Simulation summary

CrGa2Sb2 (Ibam), (010) surface plane, t_film = 11.7 Å / DFT-PBEsol / magnetic moment: 0.4 μB/atom